Calculated properties

Task: estimate the MACE-MPA-0 (machine-learned potential) result for Ga₄C (R3̄m, rhombohedral).
Answer: energy difference ΔE with respect to the P4̄3m phase -55.77 meV per atom